First-principles data

At the vdW-DF2 level, YPdGa₂ (Cmcm, no. 63) (remark: doubtful: it includes the strain energy of another functional's geometry) shows a formation enthalpy of -0.57 eV per atom.
According to PBEsol, Y₂ScRh₃ (Cmmm, no. 65) has a formation enthalpy of -0.84 eV per atom.
According to LDA, Mg₂Cd₃S₄Se (R3m, no. 160) (remark: doubtful: it includes the strain energy of another functional's geometry) has a formation enthalpy of -0.96 eV per atom.
At the PET-OMAD-S+D3(BJ) (machine-learned potential) level, Hg₂ZnSTe₂ (I4̄m2, no. 119) shows a formation enthalpy of -0.18 eV per atom.
At the PET-OMat-S+D3(BJ) (machine-learned potential) level, BiSeCl (Pnma, no. 62) shows a formation enthalpy of -0.79 eV per atom.
At the HSE06 level, Sn₂Ge₇Si₃ (Cm, no. 8) shows a formation enthalpy of 0.10 eV per atom.
At the HSE06 level, MgZn3Te4 (P3m1) shows a formation enthalpy of -0.71 eV per atom.
According to TM, NaTlCl₄ (I4₁/a, no. 88) has a formation enthalpy of -1.17 eV per atom.
According to PBEsol, TaNb3S8 (Immm) has a formation enthalpy of -0.97 eV per atom.
At the rev-vdW-DF2 level, HfZrSbAs (P6̄m2, no. 187) (remark: doubtful: it includes the strain energy of another functional's geometry) shows a formation enthalpy of -0.90 eV per atom.
At the r²SCAN level, KInS (Cmcm) shows a formation enthalpy of -0.96 eV per atom.
At the HSE06 level, Ir₂Rh (P3̄m1, no. 164) (remark: doubtful: it includes the strain energy of another functional's geometry) shows a formation enthalpy of -0.01 eV per atom.
According to r2SCAN+rVV10, Ge2Bi2S2Te3 (R3m) has a formation enthalpy of -0.17 eV per atom.
At the r²SCAN level, Hf₃Se₄ (C2/m, no. 12) shows a formation enthalpy of -1.35 eV per atom.
At the r2SCAN+D3(BJ) level, Cs₃AuGe₄ (Pmmn, no. 59) (remark: doubtful: it includes the strain energy of another functional's geometry) shows a formation enthalpy of -0.33 eV per atom.
According to HSE06, Ac2Cu2O5 (C2/m) (remark: doubtful: it includes the strain energy of another functional's geometry) has a formation enthalpy of -2.10 eV per atom.